At the rVV10 level, S₆Sn₂Ti (space group R3̄) shows a formation energy of -0.74 eV per atom.
According to r²SCAN+D3(BJ), C₁₈H₁₄O₂Se₂ (space group P1̄) has a lowest optical phonon at the zone centre (negative if imaginary) of 43.83 cm⁻¹.
According to r²SCAN, CoMoTi (space group P3m1) (in the WMoCo lattice) has a net magnetic moment of 0.70 μB per atom.
At the optPBE-vdW level, InAlPSb (space group P2221) shows a bulk modulus of 52 GPa.
At the GW (G0W0@HSE06) level, rhombohedral Ba₂BiO₆Sb ((0001)-plane biaxial strain: -1%) shows a calculated band gap of 3.37 eV.
When FeLaO3 (orthorhombic perovskite, Pnma) is measured, the saturation moment per atom is 0.0088 μB (single crystal, in a saturating field, weak ferromagnetic moment of canted antiferromagnet, bulk). At the AM05 level, FeLaO₃ (space group R3̄c) shows a net magnetic moment of 0.60 μB per atom.
At the MN15-L level, CaCuFeGe₂ (space group I4̄m2) (+2.4% biaxial strain in (001), no Poisson relaxation) (remark: not the ground state) shows a density of states within about 0.2 eV of the Fermi level of 0.433 states/eV per atom, a spin polarisation near the Fermi level of -32.85 % and a largest spin moment on one atom of 3.139 μB.
At the r²SCAN+D3(BJ) level, ReS₈TiV₂ (space group Pmm2) (Pmm2-type order, 57% pairs of dissimilar atoms) shows a calculated band gap of 0.00 eV.